Compound; Space group; experiment; Functional; Remark; E_f [eV atom⁻¹]
Sc2AlN3; C2/m; -; PBE; -; -1.60
rhombohedral AlGaO₃; R3m; -; WC; doubtful: it includes the strain energy of another functional's geometry; -2.55
trigonal AlIn₂PSb₂; P3m1; -; PBEsol+D3(BJ); -; -0.06
ScInAl2O6; R3; -; RPBE; -; -2.58
ReMoS2Se2; Pm; -; PBE+D3(BJ); -; -0.58
orthorhombic HLiS; Ama2; HLiS (phase not stated): formation enthalpy -254.4 kJ/mol; PBE; -; -0.78
trigonal Hg₃S₅SeZn₃; P3m1; -; PBEsol; -; -0.45
tetragonal InNaO₂; P4mm; -; SevenNet-l3i5 (machine-learned potential); -; -1.20